HSE06 with independent particles gives TiGe2O6 (space group P4_2/mnm, #136) (wavelength: 589) an absorption coefficient α at λ = 589 nm from the HSE06 band structure of 0 per μm, an electronic dielectric constant ε∞ (HSE06, IPA) of 4.26 and a HSE06 Abbe number of 29.7.